## RuPdSi4 in R-3m
GGA-PBEsol results
electronic density of states near the Fermi level (within about 0.2 eV): 0.347 states/eV per atom

## Si$_2$GeSn in R3m, #160
GGA-PBEsol results
electronic density of states near the Fermi level (within about 0.2 eV): 0.061 states/eV per atom

## ZnAl in P4/mmm, #123
DFT-LDA results
electronic density of states near the Fermi level (within about 0.2 eV): 0.378 states/eV per atom
average Fermi velocity: 13.90 10⁵ m/s

## W$_3$Ta in Cmmm, #65
LAK results
electronic density of states near the Fermi level (within about 0.2 eV): 0.368 states/eV per atom
average Fermi velocity: 6.958 10⁵ m/s

## Ba$_2$Ag$_2$PBi in P$\bar{6}$m2, #187
GGA-PBEsol results
remark: doubtful
electronic density of states near the Fermi level (within about 0.2 eV): 0.085 states/eV per atom

## RuBiO$_3$ in R3c, #161, +3% (0001) biaxial strain, out-of-plane dimension fixed
GGA-PBEsol results
electronic density of states near the Fermi level (within about 0.2 eV): 0.699 states/eV per atom
strain energy: 30.61 meV atom⁻¹
average of the two in-plane principal stresses (tension taken as positive): 13.20 GPa

## NbOS, two-dimensional (2D) nanosheet, +2.4% in-plane biaxial strain
GGA-PBE results
electronic density of states near the Fermi level (within about 0.2 eV): 1.191 states/eV per atom
strain energy: 19.05 meV atom⁻¹
mean in-plane 2D stress (positive = tensile): 4.366 N/m

## NiCo$_3$Fe$_4$ in I4/mmm, #139, +2.4% isotropic strain within the (100) plane
r²SCAN results
electronic density of states near the Fermi level (within about 0.2 eV): 0.790 states/eV per atom
spin polarization around the Fermi energy: -64.94 %
largest local magnetic moment (spin contribution): 3.142 μB
strain energy: 14.17 meV atom⁻¹
average of the two in-plane principal stresses (tension taken as positive): 7.902 GPa

## Co$_2$SrP$_2$ in I4/mmm, #139
vdW-DF-C09 results
electronic density of states near the Fermi level (within about 0.2 eV): 0.742 states/eV per atom
spin polarization around the Fermi energy: 24.51 %
largest local magnetic moment (spin contribution): 0.317 μB

## CoNiGeSi in P21, +3% uniaxial strain along [010]
GGA-PBEsol results
electronic density of states near the Fermi level (within about 0.2 eV): 0.467 states/eV per atom
strain energy: 5.702 meV atom⁻¹
uniaxial normal stress (compression negative): 4.919 GPa

## α-elemental iron
DFT-LDA results
electronic density of states near the Fermi level (within about 0.2 eV): 1.024 states/eV per atom
average Fermi velocity: 4.186 10⁵ m/s
spin polarization around the Fermi energy: 33.03 %
Voigt–Reuss–Hill shear modulus: 116.7 GPa
polycrystalline Young's modulus (Hill): 303.7 GPa
second-order elastic constant C$_{11}$: 361.6 GPa
experimental value: shear modulus = 81.4 GPa (α), Young's modulus = 210 GPa (α, 293 K), C11 = 231.4 GPa (bcc, single crystal, 298 K)

## In$_2$Ni$_3$Cu in P$\bar{6}$m2, #187
GGA-PBE results
electronic density of states near the Fermi level (within about 0.2 eV): 0.495 states/eV per atom

## PdNi2ZnSb4 in P2/m, +3% biaxial strain in the (100) plane
GGA-PBE results
electronic density of states near the Fermi level (within about 0.2 eV): 0.442 states/eV per atom
strain energy: 17.15 meV atom⁻¹
average of the two in-plane principal stresses (tension taken as positive): 4.501 GPa

## Nb$_4$CN$_3$ in Pmm2, #25, pressure: 6 GPa
GGA-PBEsol results
electronic density of states near the Fermi level (within about 0.2 eV): 0.380 states/eV per atom

## hcp La in P63/mmc, started as hcp
GGA-PBEsol results
electronic density of states near the Fermi level (within about 0.2 eV): 1.824 states/eV per atom
average Fermi velocity: 3.588 10⁵ m/s
E − E$_{bcc}$: -106.2 meV atom⁻¹

## GaBNSb in R3m, #160, pressure: 3 GPa
GGA-PBE results
electronic density of states near the Fermi level (within about 0.2 eV): 0.122 states/eV per atom

## OsCaBa$_2$O$_6$ in Fm$\bar{3}$m, #225, -1% isotropic strain within the (111) plane
WC results
remark: not the ground state
electronic density of states near the Fermi level (within about 0.2 eV): 0.543 states/eV per atom
spin polarization around the Fermi energy: 52.39 %
largest local magnetic moment (spin contribution): 0.857 μB

## Ag$_3$Pt in P2/m, #10
rSCAN results
electronic density of states near the Fermi level (within about 0.2 eV): 0.310 states/eV per atom
average Fermi velocity: 8.838 10⁵ m/s

## V2O2Te in I41md, at 5 GPa
SCAN results
electronic density of states near the Fermi level (within about 0.2 eV): 0.529 states/eV per atom
spin polarization around the Fermi energy: 74.43 %
largest local magnetic moment (spin contribution): 1.479 μB

## germanium(IV) selenide, two-dimensional (2D) nanosheet, using the TiSe$_2$ cell parameters
DFT-LDA results
remark: doubtful
electronic density of states near the Fermi level (within about 0.2 eV): 0.357 states/eV per atom

## Bi$_2$Se in I4$_1$/amd, #141
GGA-PBEsol results
electronic density of states near the Fermi level (within about 0.2 eV): 0.235 states/eV per atom

## HfPdCo2Si4 in Pm, at 8 GPa
GGA-PBEsol results
electronic density of states near the Fermi level (within about 0.2 eV): 0.386 states/eV per atom

## W2Rh3Co3 in Amm2, +3% uniaxial strain along [001]
GGA-PBEsol results
electronic density of states near the Fermi level (within about 0.2 eV): 0.682 states/eV per atom
spin polarization around the Fermi energy: -9.57 %
largest local magnetic moment (spin contribution): 0.548 μB
uniaxial normal stress (compression negative): 10.87 GPa

## RuWN in P4/nmm, #129, uniaxially strained by -1.2% along [100]
DFT-LDA results
electronic density of states near the Fermi level (within about 0.2 eV): 0.713 states/eV per atom